Formula  Space group  Functional  Result
rhombohedral potassium niobate  -  HSE06  calculated minimum direct band gap 4.63 eV; calculated electronic band gap Eg with SOC included 3.65 eV
BaLa2Mn2O7  I4/mmm  r2SCAN+U  net magnetization 0.58 T; degree of spin polarisation at the Fermi energy 100 %